Simulation summary

According to DFT (PBEsol), Al8NbMo3N16H8 (space group P6_3/mmc) has a ρ of 4.03 g/cc, a decomposition energy (negative if stable) of 76 meV per atom and a density of states at the Fermi level of 0.04 per eV per atom.
According to r2SCAN meta-GGA, Li4NiSn4O12 (space group C2/m) has a ρ of 5.26 g/cc, a decomposition energy (negative if stable) of 82 meV per atom and an atomization energy per atom of 4.55 eV/atom.
At the r2SCAN+rVV10 level, Ca3BiI3 (space group I4_132) shows a ρ of 4.56 g/cc, a decomposition energy (negative if stable) of -13 meV per atom and an atomization energy per atom of 3.53 eV/atom.
According to r2SCAN meta-GGA, TiAl2Ge (space group I4/mmm) has a ρ of 4.68 g/cc, a decomposition energy (negative if stable) of 26 meV per atom, an atomization energy per atom of 4.32 eV/atom and a density of states at the Fermi level of 0.44 per eV per atom.
According to r2SCAN meta-GGA, Mg3Hg2Be5F20 (space group Fddd) has a ρ of 4.63 g/cc, a decomposition energy (negative if stable) of 40 meV per atom and an atomization energy per atom of 4.61 eV/atom.
At the r2SCAN meta-GGA level, Cu2AlTe3 (space group Imm2) shows a ρ of 5.59 g/cc, a decomposition energy (negative if stable) of 2 meV per atom, an atomization energy per atom of 3.34 eV/atom and a density of states at the Fermi level of 0.48 per eV per atom.
According to r2SCAN meta-GGA, Au3Ti8N6 (space group R-3m) (spin-paired calculation) has a ρ of 8.78 g/cc, an atomization energy per atom of 5.99 eV/atom and a density of states at the Fermi level of 0.46 per eV per atom.
At the r2SCAN meta-GGA level, TiMnIr2 (space group Fm-3m) shows a ρ of 13.97 g/cc, an atomization energy per atom of 6.30 eV/atom and a density of states at the Fermi level of 0.119 per eV per atom.
According to r2SCAN meta-GGA, nickel ditelluride (space group Pa-3) has a ρ of 7.70 g/cc, a decomposition energy (negative if stable) of 63 meV per atom, an atomization energy per atom of 3.23 eV/atom and a density of states at the Fermi level of 0.16 per eV per atom. Experimentally, NiTe2 (melonite, P-3m1) has a density of 7.35 g/cm³ (specific gravity of mineral).
According to r2SCAN meta-GGA, PtAg2F (space group R3m) has a ρ of 12.05 g/cc, a decomposition energy (negative if stable) of 81 meV per atom and a density of states at the Fermi level of 0.43 per eV per atom.
At the r2SCAN meta-GGA level, Cs8Hf2Zr2Ti11GeO35Te (space group P1) shows a ρ of 4.34 g/cc, a decomposition energy (negative if stable) of 31 meV per atom and an atomization energy per atom of 6.15 eV/atom.
At the r2SCAN meta-GGA level, Cu2W4O13 (space group P-1) shows a ρ of 6.39 g/cc, a decomposition energy (negative if stable) of 49 meV per atom and an atomization energy per atom of 6.01 eV/atom.